When a surface Ni atom (bonded to 5 Si, and to Ga of the adsorbate; 0.1 Å below the adsorbate-free surface's top heavy atom) beside intact adsorbed GaMe3 on clean (010)-oriented NiSi surface (Pnma convention, b shorter than a and c) (θ = 0.89 nm⁻²) is calculated with RPBE ΔSCF on r2SCAN+rVV10 geometries (remark: its lab check passed, but had no case like this; the thin slab distorts; the surface is metastable, as it has a lower form; at best metastable, as a reacted form is lower), the Ni 2p3/2 BE shift from the substrate signal is -0.58 eV.